Relaxed structures from a DFT study of the reaction O-H* + InMe3 → O-InMe2* + CH4 (first ligand exchange) on hydroxylated rutile SnO2(110), with 4.7 terminal OH and 4.7 bridging OH per nm²

They can include metastable forms and reference structures, such as a clean host or a free molecule. Learned potentials proposed many of the starting structures, and made any amorphous part.

A slab (C2H29InO108Sn48), relaxed in r2SCAN+rVV10 with the first 90 atoms held:
188
Lattice="11.7086 0 0 4.0184 10.9974 0 0 0 32.5" pbc="T T F"
H 0.828 0.143 6.004
H 3.453 1.976 6.006
H 6.062 3.806 6
H 8.692 5.643 6.003
H 11.317 7.475 6.007
H 13.927 9.304 6.001
O 2.922 1.295 6.444
O 5.537 3.125 6.444
O 8.164 4.962 6.444
O 10.786 6.794 6.445
O 13.402 8.622 6.445
O 4.319 10.459 6.444
H 6.565 1.755 6.693
H 9.187 3.588 6.692
H 11.807 5.422 6.694
H 2.718 7.256 6.695
H 5.341 9.089 6.694
H 7.963 10.921 6.693
O 7.095 1.01 7.107
O 9.716 2.843 7.107
O 12.337 4.676 7.109
O 3.249 6.51 7.108
O 5.871 8.343 7.108
O 8.492 10.176 7.108
O 9.669 0.12 8.24
O 12.29 1.953 8.241
O 3.202 3.786 8.242
O 5.824 5.619 8.24
O 8.445 7.452 8.241
O 11.066 9.284 8.242
Sn 2.659 1.777 8.392
Sn 5.279 3.61 8.392
Sn 7.901 5.443 8.391
Sn 10.522 7.275 8.392
Sn 13.143 9.109 8.392
Sn 4.056 10.942 8.392
Sn 8.5 1.793 8.464
Sn 11.122 3.626 8.466
Sn 2.034 5.459 8.466
Sn 4.655 7.292 8.465
Sn 7.277 9.125 8.466
Sn 9.898 10.958 8.466
O 4.719 1.633 8.638
O 7.339 3.466 8.635
O 9.961 5.299 8.638
O 12.582 7.132 8.639
O 3.494 8.965 8.635
O 6.116 10.798 8.637
O 7.262 0.776 9.745
O 9.883 2.609 9.745
O 12.504 4.442 9.746
O 3.417 6.274 9.745
O 6.038 8.107 9.745
O 8.659 9.94 9.746
O 11.658 0.071 10.449
O 2.571 1.904 10.45
O 5.192 3.738 10.449
O 7.813 5.571 10.449
O 10.434 7.403 10.45
O 13.055 9.236 10.45
Sn 1.314 0.911 11.747
O 5.114 1.058 11.712
Sn 3.936 2.744 11.747
O 7.735 2.891 11.712
Sn 6.556 4.577 11.747
O 10.356 4.724 11.713
Sn 9.178 6.41 11.747
O 12.977 6.557 11.713
Sn 11.799 8.243 11.747
O 3.89 8.39 11.713
Sn 14.42 10.076 11.748
O 6.511 10.223 11.714
Sn 7.173 0.905 11.802
Sn 9.794 2.737 11.802
Sn 12.415 4.57 11.802
Sn 3.328 6.403 11.802
Sn 5.949 8.236 11.802
Sn 8.57 10.069 11.803
O 9.226 0.759 11.857
O 11.847 2.592 11.857
O 2.76 4.425 11.858
O 5.381 6.258 11.858
O 8.002 8.091 11.858
O 10.623 9.924 11.857
O 2.657 1.782 13.054
O 5.278 3.615 13.054
O 7.899 5.448 13.054
O 10.52 7.281 13.055
O 13.141 9.114 13.055
O 4.054 10.947 13.054
O 7.125 0.968 13.847
O 9.744 2.808 13.845
O 12.364 4.641 13.846
O 3.282 6.475 13.845
O 5.906 8.3 13.851
O 8.525 10.133 13.85
O 12.262 1.998 15.043
O 3.175 3.828 15.046
Sn 11.703 0.02 15.105
O 9.647 0.166 15.057
Sn 2.609 1.847 15.101
Sn 8.465 1.845 15.144
Sn 5.225 3.682 15.108
Sn 7.85 5.515 15.099
Sn 13.709 5.51 15.148
O 5.796 5.661 15.064
Sn 10.473 7.346 15.098
O 8.419 7.495 15.054
Sn 13.094 9.184 15.095
O 11.038 9.327 15.054
Sn 5.841 0.008 15.159
O 4.671 1.696 15.183
O 7.284 3.529 15.195
Sn 11.087 3.677 15.155
O 9.908 5.36 15.179
O 12.532 7.197 15.185
Sn 4.624 7.348 15.159
O 3.445 9.032 15.186
Sn 7.246 9.177 15.16
O 6.067 10.859 15.176
O 7.208 0.86 16.447
O 12.449 4.52 16.448
O 3.364 6.348 16.44
O 9.812 2.694 16.45
O 5.985 8.204 16.464
O 8.587 10.043 16.47
O 2.537 1.939 17.145
O 10.387 7.454 17.148
O 13.013 9.308 17.147
O 11.658 0.135 17.164
O 5.137 3.772 17.175
O 7.773 5.626 17.155
O 3.838 8.441 18.234
O 7.671 2.933 18.336
O 10.302 4.787 18.271
O 12.929 6.615 18.263
O 5.095 1.126 18.353
Sn 6.52 4.619 18.421
Sn 9.145 6.459 18.44
Sn 11.774 8.276 18.415
Sn 14.409 10.118 18.411
O 6.494 10.282 18.404
Sn 7.144 0.943 18.494
Sn 1.302 0.976 18.483
Sn 3.871 2.771 18.466
Sn 9.744 2.812 18.506
Sn 12.369 4.634 18.507
Sn 3.281 6.471 18.493
Sn 5.904 8.297 18.527
Sn 8.53 10.135 18.544
O 9.226 0.797 18.648
O 11.802 2.635 18.637
O 2.732 4.48 18.632
O 5.356 6.287 18.628
O 10.601 9.932 18.59
O 7.981 8.128 18.658
O 2.641 1.808 19.782
O 5.265 3.648 19.807
O 7.918 5.408 19.792
O 10.56 7.241 19.79
O 13.167 9.09 19.784
O 4.071 10.887 19.799
H 8.454 4.676 20.21
H 11.089 6.495 20.201
H 13.694 8.349 20.203
H 4.586 10.129 20.211
H 5.701 3.021 20.406
O 3.028 6.957 20.447
O 6.966 1.061 20.51
O 9.532 3.308 20.467
O 12.11 5.107 20.458
O 5.525 8.684 20.46
O 8.544 10.473 20.579
H 9.433 10.858 20.73
H 4.915 8.012 20.802
H 7.661 0.536 20.924
H 9.032 2.633 20.942
H 11.545 4.439 20.874
H 2.503 6.275 20.89
In 3.236 0.918 21.686
H 0.61 0.427 22.243
H 5.684 2.049 22.312
H 4.422 3.308 22.316
H 5.57 9.942 22.512
C 1.538 0.023 22.646
C 4.654 2.278 22.588
H 1.599 0.265 23.707
H 4.562 2.185 23.671

A slab (C2H29InO108Sn48), relaxed in r2SCAN+rVV10 with the first 90 atoms held:
188
Lattice="11.7086 0 0 4.0184 10.9974 0 0 0 32.5" pbc="T T F"
H 0.828 0.143 6.004
H 3.453 1.976 6.006
H 6.062 3.806 6
H 8.692 5.643 6.003
H 11.317 7.475 6.007
H 13.927 9.304 6.001
O 2.922 1.295 6.444
O 5.537 3.125 6.444
O 8.164 4.962 6.444
O 10.786 6.794 6.445
O 13.402 8.622 6.445
O 4.319 10.459 6.444
H 6.565 1.755 6.693
H 9.187 3.588 6.692
H 11.807 5.422 6.694
H 2.718 7.256 6.695
H 5.341 9.089 6.694
H 7.963 10.921 6.693
O 7.095 1.01 7.107
O 9.716 2.843 7.107
O 12.337 4.676 7.109
O 3.249 6.51 7.108
O 5.871 8.343 7.108
O 8.492 10.176 7.108
O 9.669 0.12 8.24
O 12.29 1.953 8.241
O 3.202 3.786 8.242
O 5.824 5.619 8.24
O 8.445 7.452 8.241
O 11.066 9.284 8.242
Sn 2.659 1.777 8.392
Sn 5.279 3.61 8.392
Sn 7.901 5.443 8.391
Sn 10.522 7.275 8.392
Sn 13.143 9.109 8.392
Sn 4.056 10.942 8.392
Sn 8.5 1.793 8.464
Sn 11.122 3.626 8.466
Sn 2.034 5.459 8.466
Sn 4.655 7.292 8.465
Sn 7.277 9.125 8.466
Sn 9.898 10.958 8.466
O 4.719 1.633 8.638
O 7.339 3.466 8.635
O 9.961 5.299 8.638
O 12.582 7.132 8.639
O 3.494 8.965 8.635
O 6.116 10.798 8.637
O 7.262 0.776 9.745
O 9.883 2.609 9.745
O 12.504 4.442 9.746
O 3.417 6.274 9.745
O 6.038 8.107 9.745
O 8.659 9.94 9.746
O 11.658 0.071 10.449
O 2.571 1.904 10.45
O 5.192 3.738 10.449
O 7.813 5.571 10.449
O 10.434 7.403 10.45
O 13.055 9.236 10.45
Sn 1.314 0.911 11.747
O 5.114 1.058 11.712
Sn 3.936 2.744 11.747
O 7.735 2.891 11.712
Sn 6.556 4.577 11.747
O 10.356 4.724 11.713
Sn 9.178 6.41 11.747
O 12.977 6.557 11.713
Sn 11.799 8.243 11.747
O 3.89 8.39 11.713
Sn 14.42 10.076 11.748
O 6.511 10.223 11.714
Sn 7.173 0.905 11.802
Sn 9.794 2.737 11.802
Sn 12.415 4.57 11.802
Sn 3.328 6.403 11.802
Sn 5.949 8.236 11.802
Sn 8.57 10.069 11.803
O 9.226 0.759 11.857
O 11.847 2.592 11.857
O 2.76 4.425 11.858
O 5.381 6.258 11.858
O 8.002 8.091 11.858
O 10.623 9.924 11.857
O 2.657 1.782 13.054
O 5.278 3.615 13.054
O 7.899 5.448 13.054
O 10.52 7.281 13.055
O 13.141 9.114 13.055
O 4.054 10.947 13.054
O 7.124 0.969 13.846
O 9.743 2.811 13.844
O 12.363 4.643 13.845
O 3.282 6.477 13.846
O 8.523 10.133 13.85
O 5.905 8.301 13.851
O 12.263 1.998 15.039
O 3.173 3.829 15.041
Sn 11.701 0.021 15.106
O 9.646 0.166 15.055
Sn 2.609 1.848 15.1
Sn 8.466 1.846 15.142
Sn 5.224 3.682 15.105
Sn 7.85 5.516 15.101
Sn 13.709 5.511 15.148
O 5.797 5.662 15.062
Sn 10.472 7.348 15.099
O 8.419 7.494 15.053
Sn 13.093 9.184 15.096
O 11.037 9.329 15.051
Sn 5.84 0.009 15.158
O 4.67 1.695 15.177
O 7.285 3.531 15.194
Sn 11.088 3.677 15.152
O 9.908 5.361 15.189
O 12.531 7.198 15.186
Sn 4.623 7.349 15.16
O 3.444 9.033 15.188
Sn 7.245 9.176 15.161
O 6.066 10.858 15.183
O 7.208 0.861 16.444
O 9.825 2.685 16.445
O 12.447 4.522 16.449
O 3.363 6.348 16.44
O 5.986 8.201 16.465
O 8.594 10.029 16.468
O 2.532 1.949 17.144
O 13.006 9.311 17.147
O 11.649 0.14 17.167
O 5.132 3.774 17.165
O 7.765 5.637 17.163
O 10.387 7.467 17.153
O 3.837 8.444 18.231
O 5.077 1.115 18.303
O 7.7 2.959 18.298
O 10.294 4.785 18.284
O 12.925 6.619 18.265
Sn 6.511 4.614 18.419
Sn 9.146 6.462 18.438
Sn 11.771 8.289 18.427
Sn 14.401 10.119 18.414
O 6.492 10.28 18.398
Sn 1.306 0.974 18.478
Sn 7.132 0.967 18.488
Sn 3.873 2.772 18.468
Sn 9.75 2.804 18.499
Sn 12.368 4.638 18.507
Sn 3.277 6.475 18.493
Sn 5.902 8.295 18.528
Sn 8.529 10.137 18.542
O 11.81 2.636 18.641
O 2.733 4.483 18.643
O 5.351 6.283 18.635
O 10.606 9.955 18.631
O 9.206 0.792 18.653
O 7.981 8.129 18.661
O 2.642 1.803 19.782
O 5.308 3.582 19.798
O 7.899 5.428 19.8
O 10.554 7.245 19.793
O 13.177 9.08 19.784
O 4.065 10.898 19.799
H 5.809 2.841 20.228
H 11.091 6.502 20.2
H 13.704 8.337 20.2
H 4.579 10.138 20.213
H 8.377 4.741 20.31
O 3.034 6.961 20.448
O 6.793 1.296 20.457
O 9.542 3.168 20.487
O 12.103 5.115 20.459
O 5.517 8.69 20.457
O 8.521 10.469 20.58
H 4.904 8.02 20.799
H 9.421 10.789 20.778
H 7.611 1.559 20.896
H 11.501 4.466 20.851
H 2.522 6.276 20.901
H 9.924 2.476 21.035
In 3.226 0.923 21.695
H 0.592 0.375 22.233
H 4.598 3.248 22.214
H 5.588 9.922 22.525
C 1.529 0.004 22.644
H 5.626 1.868 22.642
C 4.611 2.26 22.672
H 1.577 0.262 23.703
H 4.298 2.354 23.712

A slab (C2H29InO108Sn48), relaxed in r2SCAN+rVV10 with the first 90 atoms held:
188
Lattice="11.7086 0 0 4.0184 10.9974 0 0 0 32.5" pbc="T T F"
H 0.828 0.143 6.003
H 3.453 1.976 6.006
H 6.062 3.806 6
H 8.692 5.643 6.003
H 11.317 7.475 6.007
H 13.927 9.304 6.001
O 2.922 1.295 6.444
O 5.537 3.125 6.444
O 8.164 4.962 6.444
O 10.786 6.794 6.445
O 13.402 8.622 6.445
O 4.319 10.459 6.444
H 6.565 1.755 6.693
H 9.187 3.588 6.692
H 11.807 5.422 6.694
H 2.718 7.256 6.695
H 5.341 9.089 6.694
H 7.963 10.921 6.693
O 7.095 1.01 7.107
O 9.716 2.843 7.107
O 12.337 4.676 7.109
O 3.249 6.51 7.108
O 5.871 8.343 7.108
O 8.492 10.176 7.108
O 9.669 0.12 8.24
O 12.29 1.953 8.241
O 3.202 3.786 8.242
O 5.824 5.618 8.24
O 8.445 7.452 8.241
O 11.066 9.284 8.242
Sn 2.659 1.777 8.392
Sn 5.279 3.61 8.392
Sn 7.901 5.443 8.391
Sn 10.522 7.275 8.392
Sn 13.143 9.109 8.392
Sn 4.056 10.942 8.392
Sn 8.5 1.793 8.464
Sn 11.122 3.626 8.466
Sn 2.034 5.459 8.466
Sn 4.655 7.292 8.465
Sn 7.277 9.125 8.466
Sn 9.898 10.958 8.466
O 4.719 1.633 8.638
O 7.339 3.466 8.635
O 9.961 5.299 8.638
O 12.582 7.132 8.638
O 3.494 8.965 8.635
O 6.116 10.798 8.637
O 7.262 0.776 9.745
O 9.883 2.609 9.745
O 12.504 4.442 9.746
O 3.417 6.274 9.746
O 6.038 8.107 9.745
O 8.659 9.94 9.746
O 11.658 0.071 10.449
O 5.192 3.738 10.449
O 7.813 5.57 10.449
O 2.571 1.904 10.45
O 10.434 7.403 10.45
O 13.056 9.236 10.45
Sn 1.314 0.911 11.747
O 5.114 1.058 11.712
Sn 3.936 2.744 11.747
O 7.735 2.891 11.712
Sn 6.556 4.577 11.747
O 10.356 4.724 11.713
Sn 9.178 6.41 11.747
O 12.977 6.557 11.713
Sn 11.799 8.243 11.747
O 3.89 8.39 11.713
Sn 14.42 10.076 11.748
O 6.511 10.223 11.714
Sn 7.173 0.904 11.802
Sn 9.794 2.737 11.802
Sn 12.415 4.57 11.802
Sn 3.328 6.403 11.802
Sn 5.949 8.236 11.802
Sn 8.57 10.069 11.802
O 9.226 0.759 11.857
O 11.847 2.592 11.857
O 2.76 4.425 11.858
O 5.381 6.258 11.858
O 8.002 8.091 11.858
O 10.623 9.924 11.857
O 2.657 1.782 13.054
O 5.278 3.615 13.054
O 7.899 5.448 13.054
O 10.52 7.28 13.054
O 13.141 9.114 13.054
O 4.054 10.947 13.054
O 7.122 0.976 13.845
O 9.744 2.81 13.846
O 12.367 4.643 13.846
O 3.282 6.469 13.849
O 5.903 8.302 13.848
O 8.524 10.134 13.848
O 9.642 0.164 15.04
O 12.262 1.997 15.041
O 5.798 5.662 15.047
Sn 11.696 0.016 15.1
Sn 2.604 1.848 15.105
Sn 5.229 3.683 15.099
O 3.175 3.829 15.059
Sn 7.851 5.515 15.1
Sn 10.472 7.351 15.097
O 8.417 7.495 15.05
Sn 13.098 9.185 15.106
O 11.043 9.33 15.057
Sn 5.845 0.013 15.15
O 4.664 1.697 15.19
Sn 8.467 1.845 15.152
O 7.288 3.53 15.186
Sn 11.088 3.678 15.152
O 9.909 5.364 15.186
Sn 13.71 5.513 15.154
O 12.532 7.199 15.19
Sn 4.625 7.344 15.152
O 3.446 9.025 15.181
Sn 7.24 9.174 15.156
O 6.066 10.858 15.177
O 7.204 0.857 16.446
O 9.83 2.685 16.45
O 12.448 4.526 16.445
O 8.601 10.018 16.449
O 3.367 6.365 16.455
O 5.973 8.194 16.464
O 11.622 0.116 17.143
O 2.513 1.938 17.164
O 5.145 3.807 17.154
O 7.761 5.64 17.156
O 10.388 7.472 17.151
O 13.046 9.301 17.169
O 5.072 1.119 18.268
O 7.696 2.962 18.273
O 10.314 4.792 18.264
O 12.947 6.628 18.264
O 6.471 10.273 18.324
Sn 3.896 2.779 18.418
Sn 6.525 4.619 18.438
Sn 9.148 6.451 18.431
Sn 11.774 8.29 18.42
O 3.866 8.448 18.393
Sn 1.256 0.942 18.466
Sn 7.121 0.977 18.503
Sn 9.75 2.802 18.509
Sn 12.365 4.643 18.502
Sn 3.284 6.453 18.508
Sn 5.904 8.304 18.53
Sn 8.531 10.128 18.5
Sn 14.407 10.144 18.472
O 9.178 0.802 18.645
O 11.821 2.647 18.639
O 2.728 4.445 18.619
O 10.605 9.959 18.635
O 5.359 6.293 18.676
O 7.977 8.117 18.65
O 2.691 1.745 19.798
O 5.295 3.569 19.789
O 7.929 5.405 19.798
O 10.555 7.24 19.785
O 13.149 9.078 19.803
O 4.036 10.971 19.776
H 3.203 1.009 20.227
H 5.809 2.817 20.206
H 8.449 4.651 20.207
H 11.074 6.486 20.197
H 13.645 8.352 20.253
O 6.758 1.371 20.458
O 9.4 3.215 20.461
O 12.023 5.056 20.454
O 2.893 6.722 20.471
O 8.238 10.482 20.464
O 5.834 8.588 20.589
H 6.747 8.81 20.839
H 7.578 1.643 20.893
H 10.222 3.498 20.885
H 12.852 5.361 20.853
H 9.072 10.768 20.865
H 3.711 6.775 20.979
In 4.607 10.124 21.688
H 1.872 1.461 22.273
H 13.694 9.819 22.331
H 14.405 8.201 22.363
H 3.01 0.122 22.512
C 14.577 9.245 22.611
C 1.982 0.448 22.659
H 1.754 0.45 23.725
H 14.719 9.329 23.69

A slab (C2H29InO108Sn48), relaxed in r2SCAN+rVV10 with the first 90 atoms held:
188
Lattice="11.7086 0 0 4.0184 10.9974 0 0 0 32.5" pbc="T T F"
H 0.828 0.143 6.003
H 3.453 1.976 6.006
H 6.062 3.806 6
H 8.692 5.643 6.003
H 11.317 7.475 6.007
H 13.927 9.304 6.001
O 2.922 1.295 6.444
O 5.537 3.125 6.444
O 8.164 4.962 6.444
O 10.786 6.794 6.445
O 13.402 8.622 6.445
O 4.319 10.459 6.444
H 6.565 1.755 6.693
H 9.187 3.588 6.692
H 11.807 5.422 6.694
H 2.718 7.256 6.695
H 5.341 9.089 6.694
H 7.963 10.921 6.693
O 7.095 1.01 7.107
O 9.716 2.843 7.107
O 12.337 4.676 7.109
O 3.249 6.51 7.108
O 5.871 8.343 7.108
O 8.492 10.176 7.108
O 9.669 0.12 8.24
O 12.29 1.953 8.241
O 3.202 3.786 8.242
O 5.824 5.618 8.24
O 8.445 7.452 8.241
O 11.066 9.284 8.242
Sn 2.659 1.777 8.392
Sn 5.279 3.61 8.392
Sn 7.901 5.443 8.391
Sn 10.522 7.275 8.392
Sn 13.143 9.109 8.392
Sn 4.056 10.942 8.392
Sn 8.5 1.793 8.464
Sn 11.122 3.626 8.466
Sn 2.034 5.459 8.466
Sn 4.655 7.292 8.465
Sn 7.277 9.125 8.466
Sn 9.898 10.958 8.466
O 4.719 1.633 8.638
O 7.339 3.466 8.635
O 9.961 5.299 8.638
O 12.582 7.132 8.638
O 3.494 8.965 8.635
O 6.116 10.798 8.637
O 7.262 0.776 9.745
O 9.883 2.609 9.745
O 12.504 4.442 9.746
O 3.417 6.274 9.746
O 6.038 8.107 9.745
O 8.659 9.94 9.746
O 11.658 0.071 10.449
O 5.192 3.738 10.449
O 7.813 5.57 10.449
O 2.571 1.904 10.45
O 10.434 7.403 10.45
O 13.056 9.236 10.45
Sn 1.314 0.911 11.747
O 5.114 1.058 11.712
Sn 3.936 2.744 11.747
O 7.735 2.891 11.712
Sn 6.556 4.577 11.747
O 10.356 4.724 11.713
Sn 9.178 6.41 11.747
O 12.977 6.557 11.713
Sn 11.799 8.243 11.747
O 3.89 8.39 11.713
Sn 14.42 10.076 11.748
O 6.511 10.223 11.714
Sn 7.173 0.904 11.802
Sn 9.794 2.737 11.802
Sn 12.415 4.57 11.802
Sn 3.328 6.403 11.802
Sn 5.949 8.236 11.802
Sn 8.57 10.069 11.802
O 9.226 0.759 11.857
O 11.847 2.592 11.857
O 2.76 4.425 11.858
O 5.381 6.258 11.858
O 8.002 8.091 11.858
O 10.623 9.924 11.857
O 2.657 1.782 13.054
O 5.278 3.615 13.054
O 7.899 5.448 13.054
O 10.52 7.28 13.054
O 13.141 9.114 13.054
O 4.054 10.947 13.054
O 7.122 0.976 13.845
O 9.744 2.81 13.846
O 12.367 4.643 13.846
O 3.282 6.469 13.849
O 5.903 8.302 13.848
O 8.524 10.134 13.848
O 9.642 0.164 15.04
O 12.262 1.997 15.041
O 5.798 5.662 15.047
Sn 11.696 0.016 15.099
Sn 2.604 1.848 15.105
Sn 5.229 3.683 15.099
O 3.175 3.829 15.059
Sn 7.851 5.515 15.1
Sn 10.472 7.351 15.097
O 8.417 7.495 15.05
Sn 13.098 9.185 15.106
O 11.043 9.33 15.057
Sn 5.845 0.013 15.15
O 4.664 1.697 15.19
Sn 8.467 1.845 15.152
O 7.288 3.53 15.186
Sn 11.088 3.678 15.152
O 9.909 5.364 15.186
Sn 13.71 5.513 15.155
O 12.532 7.199 15.19
Sn 4.625 7.344 15.152
O 3.446 9.025 15.181
Sn 7.24 9.174 15.156
O 6.066 10.858 15.177
O 7.204 0.857 16.446
O 9.83 2.685 16.45
O 12.448 4.526 16.445
O 8.601 10.018 16.449
O 3.367 6.365 16.456
O 5.973 8.194 16.464
O 11.622 0.116 17.143
O 2.513 1.939 17.163
O 5.145 3.807 17.154
O 7.761 5.64 17.156
O 10.388 7.471 17.151
O 13.046 9.301 17.169
O 5.072 1.119 18.268
O 7.696 2.962 18.273
O 10.313 4.791 18.265
O 12.947 6.627 18.264
O 6.471 10.273 18.324
Sn 3.896 2.779 18.418
Sn 6.525 4.619 18.438
Sn 9.148 6.451 18.432
Sn 11.774 8.29 18.42
O 3.866 8.448 18.392
Sn 1.256 0.942 18.465
Sn 7.121 0.977 18.503
Sn 9.75 2.801 18.509
Sn 12.365 4.643 18.502
Sn 3.284 6.453 18.508
Sn 5.904 8.304 18.531
Sn 8.531 10.128 18.499
Sn 14.407 10.144 18.471
O 9.178 0.802 18.645
O 11.821 2.647 18.639
O 2.728 4.445 18.62
O 10.605 9.959 18.635
O 5.359 6.293 18.677
O 7.977 8.117 18.651
O 2.691 1.745 19.797
O 5.295 3.569 19.789
O 7.93 5.403 19.798
O 10.555 7.24 19.785
O 13.148 9.078 19.802
O 4.036 10.972 19.775
H 3.203 1.01 20.227
H 5.809 2.817 20.206
H 8.449 4.649 20.207
H 11.074 6.486 20.197
H 13.645 8.351 20.253
O 6.758 1.371 20.458
O 9.399 3.209 20.462
O 12.023 5.055 20.454
O 2.892 6.726 20.471
O 8.238 10.481 20.464
O 5.832 8.589 20.59
H 6.746 8.81 20.84
H 7.578 1.644 20.892
H 10.221 3.493 20.887
H 12.852 5.359 20.854
H 9.072 10.767 20.865
H 3.71 6.784 20.979
In 4.608 10.129 21.688
H 1.873 1.465 22.274
H 13.689 9.823 22.306
H 14.41 8.209 22.379
H 3.013 0.127 22.51
C 14.572 9.26 22.608
C 1.986 0.452 22.659
H 1.759 0.453 23.725
H 14.7 9.367 23.686
